First-principles data

Task: estimate the DFT (r2SCAN) result for Al2 La3 Ni6 in Im-3m, #229.
Answer: shear elastic modulus 36 GPa and elastic modulus 94 GPa

Task: estimate the DFT (r2SCAN) result for Mg1 N1 Sc3 in Pm-3m, #221.
Answer: shear elastic modulus 61 GPa and elastic modulus 152 GPa

Task: estimate the DFT (r2SCAN) result for Re2C in P63/mmc.
Answer: shear elastic modulus 282 GPa and elastic modulus 693 GPa

Task: estimate the DFT (r2SCAN) result for ScTaN2 in P63/mmc.
Answer: shear elastic modulus 211 GPa and elastic modulus 511 GPa